MS-PBEl predicts that CaMgCu [P21/c] (remark: doubtful: it includes the strain energy of another functional's geometry) has a formation energy from the elements of -0.10 eV atom⁻¹. r2SCAN+D3(BJ)-ATM+SOC predicts that monoclinic TaCuSrS4 [P2_1/m, no. 11] (remark: doubtful: it includes the strain energy of another functional's geometry) has a formation energy from the elements of -1.33 eV atom⁻¹.